Simulation summary

ωB97M-V/SMD//B3LYP-D4 gives the aqueous cleavage of the Ga-As bond of Ga(OH)2(H2O)-AsH2 (a cluster model of GaAs) by water (helped by NH3) (3 further explicit waters, etchant at 1 mol/L, hydrolysis) (remark: this method missed its lab check; a structure keeps a stray imaginary mode; includes the metal's uptake of water; the metal may hold too few waters) a free energy of the intermediate with respect to the isolated reactants at 25 °C (bond unbroken, no new group on the metal center except water) of 40.2 kJ/mol.
LC-ωPBE-D3(BJ)/SMD//B3LYP-D4 gives the aqueous cleavage of the Si-Si bond of SiH-Si at a corner of a ten-atom cage cut from silicon and capped with H, as on a (111) face (a cluster model of silicon) by HF (extra explicit waters: 3, etchant: 1 M, mechanism: associative) (remark: this method missed its lab check; a structure keeps a stray imaginary mode) a free energy ΔG of the reaction intermediate referenced to infinitely separated reactants (adduct, 25 °C) of 89.1 kJ/mol.